ωB97M-V//ωB97X-D3(BJ) predicts that the gas-phase dissociation HfCl3(hmds) → HfCl3 + hmds (hmds: bis(trimethylsilyl)amido) (remark: not checked against measurements) has a D_0 of 5.06 eV. r²SCAN-D4//ωB97X-D3(BJ) gives the gas-phase fragmentation Nb(t-C4H9)F4 → NbF4 + t-C4H9 (remark: not checked against measurements) a D_0 of 1.96 eV. ωB97M-V//ωB97X-D3(BJ) predicts that the gas-phase dissociation Cr(CO)4(CNMe) → Cr(CO)3(CNMe) + CO (CNMe: methyl isocyanide) (remark: not checked against measurements) has a D_0 of 1.53 eV. ωB97M-V//ωB97X-D3(BJ) gives the gas-phase dissociation SbCl2(OiPr) → SbCl(OiPr) + Cl (remark: not checked against measurements) a D_0 of 3.56 eV. CCSD(T)//ωB97X-D3(BJ) gives the gas-phase dissociation BMe3(NHMe2) → BMe2(NHMe2) + CH3 (remark: not checked against measurements) a D_0 of 4.09 eV. r²SCAN-D4//ωB97X-D3(BJ) gives Mn(CF3)(CO)4(g) dissociating to Mn(CO)4(g) and CF3(g) (remark: not checked against measurements; a ground state's spin is unsure) a D_0 of 2.59 eV. PBE0-D3(BJ)//ωB97X-D3(BJ) gives Nb(CF3)Cl4 → Nb(CF3)Cl3 + Cl (gas phase) (remark: not checked against measurements) a D_0 of 3.09 eV. CCSD(T)//ωB97X-D3(BJ) predicts that the gas-phase dissociation Hf(vinyl)4 → Hf(vinyl)3 + C2H3 (remark: not checked against measurements) has a D_0 of 3.71 eV. ωB97M-V//ωB97X-D3(BJ) predicts that gas-phase AsCl2[N(Si(CH3)3)2] → AsCl2 + N(Si(CH3)3)2 (hmds: bis(trimethylsilyl)amido) (remark: not checked against measurements) has a D_0 of 3.20 eV. CCSD(T)//ωB97X-D3(BJ) gives the gas-phase dissociation Mg(NH2)(NHtBu) → Mg(NH2) + NHtBu (remark: not checked against measurements) a D_0 of 3.42 eV. r²SCAN-D4//ωB97X-D3(BJ) predicts that Cr(C2H4)(CO)5(g) dissociating to Cr(CO)5(g) and C2H4(g) (remark: not checked against measurements) has a D_0 of 1.24 eV. ωB97M-V//ωB97X-D3(BJ) gives the gas-phase dissociation V(NtBu)Br3 → VBr3 + NtBu (remark: not checked against measurements; the double hybrid and the other functionals disagree) a D_0 of 3.51 eV. r²SCAN-D4//ωB97X-D3(BJ) predicts that the gas-phase dissociation Fe(CO)4(N2) → Fe(CO)3(N2) + CO (remark: not checked against measurements; the double hybrid and the other functionals disagree) has a D_0 of 1.52 eV. ωB97M-V//ωB97X-D3(BJ) predicts that the gas-phase dissociation PdCpH → PdH + Cp (remark: not checked against measurements) has a D_0 of 1.91 eV. CCSD(T)//ωB97X-D3(BJ) predicts that the gas-phase dissociation GaMe(OtBu) → Ga(OtBu) + CH3 (remark: not checked against measurements) has a D_0 of 0.86 eV. r²SCAN-D4//ωB97X-D3(BJ) predicts that the gas-phase dissociation SeH(OSiMe3) → SeH + OSiMe3 (remark: not checked against measurements) has a D_0 of 2.51 eV.